Q: What does r²SCAN give for missing oxygen atom in a low-density amorphous InGaZnO$_4$ network of 5.53 g/cm³ (O–(1 In, 2 Zn) sites, mean value) (remark: a learned potential made the glass; not checked against measurements)?
A: The ΔE vs the average O site for the +2 charge state is -0.31 eV.